When NiCdSn2 [P-3m1] is calculated with PET-OMat-S (machine-learned potential), the min. optical phonon freq. at Γ (imag. as negative) is 77.43 cm-1. When RuCo3Ni2 [Pmmm] is calculated with DFT (PBEsol), the min. optical phonon freq. at Γ (imag. as negative) is 95.53 cm-1. We ran PET-MAD-S 1.6 (machine-learned potential) on Au3CuSn4 [C2/m] and found that its min. optical phonon freq. at Γ (imag. as negative) is 38.68 cm-1. When Mg4ZnO5 [I4/m] is calculated with SevenNet-l3i5 (machine-learned potential), the min. optical phonon freq. at Γ (imag. as negative) is 182.9 cm-1. When AlInO3 [R3c] is calculated with DFT (PBE), the min. optical phonon freq. at Γ (imag. as negative) is 140.6 cm-1, the average high-frequency dielectric constant is 4.227, the direction-averaged n(0) is 2.056 and the signed birefringence (nε − nω) is -0.066. We ran DFT (PBEsol) on Ru5Pt [Pmmn] and found that its min. optical phonon freq. at Γ (imag. as negative) is 80.69 cm-1. We ran DFT (PBE) on VW2N3 [Amm2] and found that its min. optical phonon freq. at Γ (imag. as negative) is 107.0 cm-1. We ran Stillinger-Weber (force field) on CdHgSTe [P3m1] and found that its min. optical phonon freq. at Γ (imag. as negative) is 55.76 cm-1. When AgGaO2 [P3m1] is calculated with DFT (PBE), the min. optical phonon freq. at Γ (imag. as negative) is 27.18 cm-1. We ran DFT-LDA on AgAl5 [P2/m] and found that its min. optical phonon freq. at Γ (imag. as negative) is 82.17 cm-1. We ran DFT (PBEsol) on CoCuGeSi [Pmc21] and found that its min. optical phonon freq. at Γ (imag. as negative) is 124.7 cm-1. We ran PET-OMat-S+D3(BJ) (machine-learned potential) on TiSnPtSe6 [Cm] and found that its min. optical phonon freq. at Γ (imag. as negative) is 61.07 cm-1.